compound; space group; case; functional; remark; result
Sn4S6SeTe; No. 160; +5.4% shear strain between [11-20] and [0001]; HSE06 hybrid DFT; -; "mean nearest-neighbour (NN) spacing 2.590 Å; minimum first-shell coordination distance d_min of Sn 2.543 Å; longest Sn–neighbour distance in the first coordination sphere 2.889 Å"
Hg3PI3; No. 6; on the lattice of Hg3AsI3; r2SCAN meta-GGA; -; "mean nearest-neighbour (NN) spacing 2.663 Å; average distance from the P site to its 4 nearest neighbors 2.487 Å"
SnCr2NiO6; No. 146; +1.5% biaxial strain in the (11-20) plane, other dimensions held; r2SCAN meta-GGA; -; "mean nearest-neighbour (NN) spacing 2.006 Å; minimum first-shell coordination distance d_min of Sn 2.040 Å; longest Sn–neighbour distance in the first coordination sphere 2.152 Å"
CuLaN3; No. 166; on the lattice of LaCuO3; r2SCAN meta-GGA; -; "mean nearest-neighbour (NN) spacing 2.085 Å; average distance from the N site to its 2 nearest neighbors 1.929 Å"
Ti2Tl2O7; No. 12; on the lattice of In2Ti2O7; HSE06 hybrid DFT; -; "mean nearest-neighbour (NN) spacing 1.868 Å; average distance from the Tl site to its 6 nearest neighbors 2.209 Å"
Cr3Si-type V3Ge; -; +2.25% shear strain between [001] and [110]; r2SCAN meta-GGA; -; "mean nearest-neighbour (NN) spacing 2.438 Å; minimum first-shell coordination distance d_min of Ge 2.647 Å; longest Ge–neighbour distance in the first coordination sphere 2.649 Å"
Ag2SrSi2; No. 139; +2% biaxial strain in the (001) plane, other dimensions held; r2SCAN meta-GGA; -; "mean nearest-neighbour (NN) spacing 2.678 Å; minimum first-shell coordination distance d_min of Ag 2.667 Å; longest Ag–neighbour distance in the first coordination sphere 2.667 Å"
CuCoTi; No. 107; +2.4% biaxial strain in the (001) plane, other dimensions held; GGA-PBEsol; -; "mean nearest-neighbour (NN) spacing 2.529 Å; minimum first-shell coordination distance d_min of Ti 2.503 Å; longest Ti–neighbour distance in the first coordination sphere 3.106 Å"
stibnite Sb2S3; Pnma; +2.25% shear strain between [001] and [010]; HSE06+D3; -; "mean nearest-neighbour (NN) spacing 2.485 Å; minimum first-shell coordination distance d_min of Sb 2.447 Å; longest Sb–neighbour distance in the first coordination sphere 2.836 Å"
Pd8W; No. 139; +1.2% shear strain between [100] and [001]; r2SCAN meta-GGA; -; "mean nearest-neighbour (NN) spacing 2.695 Å; minimum first-shell coordination distance d_min of W 2.710 Å; longest W–neighbour distance in the first coordination sphere 2.737 Å"
HgMgSeTe; No. 25; on the lattice of CdHgSeTe; GGA-PBEsol; -; "mean nearest-neighbour (NN) spacing 2.688 Å; average distance from the Mg site to its 4 nearest neighbors 2.708 Å"
Cd5Zn3Rb2P2As4; No. 42; on the lattice of Cs2Zn3Cd5P2As4; HSE06 hybrid DFT; -; "mean nearest-neighbour (NN) spacing 2.756 Å; average distance from the Rb site to its 20 nearest neighbors 4.139 Å"
Al4Co2RhRu; No. 139; +1.5% biaxial strain in the (001) plane, other dimensions held; r2SCAN meta-GGA; -; "mean nearest-neighbour (NN) spacing 2.531 Å; minimum first-shell coordination distance d_min of Ru 2.567 Å; longest Ru–neighbour distance in the first coordination sphere 2.567 Å"
MoO3-II; P21/m; -1.5% biaxial strain in the (001) plane, other dimensions held; r2SCAN+rVV10; -; "mean nearest-neighbour (NN) spacing 1.756 Å; minimum first-shell coordination distance d_min of Mo 1.674 Å; longest Mo–neighbour distance in the first coordination sphere 1.921 Å"
PtSnZrTe6; No. 8; on the lattice of TiSnPtTe6; r2SCAN meta-GGA; -; "mean nearest-neighbour (NN) spacing 2.793 Å; average distance from the Zr site to its 6 nearest neighbors 2.915 Å"
PdFe5Pt2; No. 44; on the lattice of Mn2Fe5Pd; GGA-PBEsol; doubtful; "mean nearest-neighbour (NN) spacing 2.404 Å; average distance from the Pt site to its 12 nearest neighbors 2.513 Å"
Cu2ThAs2; No. 164; on the lattice of ThCu2P2; r2SCAN meta-GGA; -; "mean nearest-neighbour (NN) spacing 2.487 Å; average distance from the As site to its 4 nearest neighbors 2.393 Å"
La4As2SSe2; C2/m; +2% uniaxial strain along [010], other dimensions held; r2SCAN meta-GGA; -; "mean nearest-neighbour (NN) spacing 2.968 Å; minimum first-shell coordination distance d_min of S 2.866 Å; longest S–neighbour distance in the first coordination sphere 2.866 Å"
Ni3V; No. 194; on the lattice of VCu3; r2SCAN meta-GGA; -; "mean nearest-neighbour (NN) spacing 2.576 Å; average distance from the Ni site to its 12 nearest neighbors 2.600 Å"
CuCNSe; No. 186; on the lattice of CuCNS; r2SCAN meta-GGA; -; "mean nearest-neighbour (NN) spacing 1.485 Å; avg. 1NN shell distance (Se site) 1.790 Å"
CdHgMgS3; No. 156; on the lattice of MgHgZnS3; GGA-PBEsol; -; "mean nearest-neighbour (NN) spacing 2.422 Å; average distance from the Cd site to its 4 nearest neighbors 2.457 Å"
ZnSn5Se3Te3; No. 156; on the lattice of Cd5ZnSe3Te3; r2SCAN meta-GGA; -; "mean nearest-neighbour (NN) spacing 2.774 Å; average distance from the Sn site to its 4 nearest neighbors 2.899 Å"
LaScAl2O6; P4/mmm; +2.25% shear strain between [100] and [001]; r2SCAN meta-GGA; -; "mean nearest-neighbour (NN) spacing 1.995 Å; minimum first-shell coordination distance d_min of Sc 2.545 Å; longest Sc–neighbour distance in the first coordination sphere 2.621 Å"
Co2TiZr; No. 225; -2.4% biaxial strain in the (111) plane, other dimensions held; r2SCAN meta-GGA; -; "mean nearest-neighbour (NN) spacing 2.630 Å; minimum first-shell coordination distance d_min of Zr 2.637 Å; longest Zr–neighbour distance in the first coordination sphere 2.675 Å"
CoRuAcO6; No. 149; -3% biaxial strain in the (10-10) plane, other dimensions held; r2SCAN meta-GGA; -; "mean nearest-neighbour (NN) spacing 1.921 Å; minimum first-shell coordination distance d_min of Ru 1.906 Å; longest Ru–neighbour distance in the first coordination sphere 1.913 Å"
wurtzite boron phosphide; No. 186; +4.5% shear strain between [1-100] and [11-20]; HSE06 hybrid DFT; -; "mean nearest-neighbour (NN) spacing 1.932 Å; minimum first-shell coordination distance d_min of P 1.932 Å; longest P–neighbour distance in the first coordination sphere 1.973 Å"
Al3Mn4Hf2; No. 164; on the lattice of Ti2Mn4Al3; GGA-PBEsol; -; "mean nearest-neighbour (NN) spacing 2.399 Å; average distance from the Hf site to its 14 nearest neighbors 2.723 Å"
RhV; No. 123; +3.38% shear strain between [110] and [001]; r2SCAN meta-GGA; -; "mean nearest-neighbour (NN) spacing 2.597 Å; minimum first-shell coordination distance d_min of Rh 2.597 Å; longest Rh–neighbour distance in the first coordination sphere 2.719 Å"
TaBAsO; No. 129; on the lattice of VBAsO; r2SCAN meta-GGA; -; "mean nearest-neighbour (NN) spacing 2.337 Å; average distance from the Ta site to its 4 nearest neighbors 2.176 Å"
Zn2Ge3; No. 12; on the lattice of Mg2Ge3; GGA-PBEsol; -; "mean nearest-neighbour (NN) spacing 2.901 Å; average distance from the Zn site to its 9 nearest neighbors 2.924 Å"
InLi6Ba2; No. 164; -; r2SCAN meta-GGA; doubtful: the k-mesh, or the interpolation on it, may be too coarse; "mean nearest-neighbour (NN) spacing 3.141 Å; minimum first-shell coordination distance d_min of Li 3.012 Å"
Mn5V4; No. 139; +1.5% shear strain between [001] and [100]; r2SCAN meta-GGA; -; "mean nearest-neighbour (NN) spacing 2.440 Å; minimum first-shell coordination distance d_min of V 2.436 Å; longest V–neighbour distance in the first coordination sphere 2.518 Å"